Computed values

Calculations on the etch step (*Si)SiCl3 + Cl(g) → *Si• + SiCl4(g) (Cl• breaking the last Si-Si back bond; once the site has reacted with 2 Cl2) on Si(100)-(2×1) surface with every surface dimer terminated by one Cl per atom (surface area of 1.18 nm² per cell) with r2SCAN+rVV10 (remark: includes the strain of a crowded layer) yield a Si-Cl distance at the transition state (a bond that the reaction forms) of 2.92 Å, a Si-Si distance at the transition state (a bond that the reaction breaks) of 2.60 Å and a lower bound on the transition state's imaginary frequency of 250 cm-1.